{"compound": "Cl occupying the oxygen site in amorphous 5:1:3 In-Ga-Zn oxide", "system": "O position, pre-defect bond distances (Å): 1.99 (Zn), 2.08 (In), 2.12 (Zn), 2.19 (In)", "method": "HISS", "remark": "a learned potential made the glass; not checked against measurements; one site in one model; one of its charges may have a lower form; may include the glass's own relaxation; includes a lasting rearrangement of the glass", "Ec − ε(1−/1+) [eV]": -1.07}
{"compound": "ferroelectric lithium metaniobate", "system": "Zn at an interstitial site", "method": "DD-RSH-CAM", "remark": "a lower state may be missing; the guest may have taken a host atom's site; this method missed its lab check", "Ec − ε(1+/2+) [eV]": 0.94}
{"compound": "oxygen interstitial in low-density a-InGaZnO₄ with a density of 5.24 g cm⁻³", "system": "site hosting a peroxide anion at net defect charge 0, cation–O distances 1.89 Å (Ga) and 2.11 Å (Zn) for one atom, 1.93 Å (Ga) and 2.18 Å (Zn) for the other", "method": "HISS", "remark": "a learned potential made the glass; not checked against measurements, and a related check on crystals missed; a single hole may be bound too weakly; one site in one model; includes a lasting rearrangement of the glass; a lower form of another sort isn't counted", "Ec − ε(2−/1−) [eV]": 2.32, "ε(2−/1−) − Ev [eV]": 1.06}
{"compound": "O_i in a-In-Ga-Zn-O (In:Ga:Zn = 10:1:1)", "system": "at the position where it settles into a peroxide moiety at charge 0, one O bridging In atoms at 2.17 and 2.21 Å, the other bridging In atoms at 2.16 and 2.24 Å", "method": "HISS", "remark": "a learned potential made the glass; not checked against measurements, and a related check on crystals missed; one site in one model; includes a lasting rearrangement of the glass", "Ec − ε(2−/0) [eV]": 0.68, "ε(2−/0) − Ev [eV]": 2.26}